Sn₅SSe₄ (C2/m), (100) surface, 18.1 Å film | MS2 (remark: doubtful: it includes the strain energy of another functional's geometry) | γ_surf 0.28 J m⁻²
Ti2NbSn (Cmcm), (110) surface, 10.4 Å film | MACE-MPA-0 (machine-learned potential) | γ_surf 1.38 J m⁻²
Rh₅Zn₄Si (P4/mmm), (110) surface, 6.2 Å film | PBEsol | γ_surf 1.97 J m⁻²
CrSbS3 (Pnma), (001) surface, 6.3 Å film | PBEsol | γ_surf 0.21 J m⁻²
Sr₃P₂ (P3̄m1), (101̄0) surface, 17.6 Å film | PET-OMat-S+D3(BJ) (machine-learned potential) | γ_surf 1.17 J m⁻²
LaYPd2In4 (Amm2), (010) surface, 4.6 Å film | MACE-MPA-0 (machine-learned potential) | γ_surf 0.90 J m⁻²
TaCo₃ (P6₃/mmc), (0001) surface, 4.1 Å film | HSE03 (remark: doubtful: it includes the strain energy of another functional's geometry) | γ_surf 1.57 J m⁻²
RhPt₂Ni₂Al₅ (P4/mmm), (110) surface, 4.2 Å film | SOGGA (remark: doubtful: it includes the strain energy of another functional's geometry) | γ_surf 1.88 J m⁻²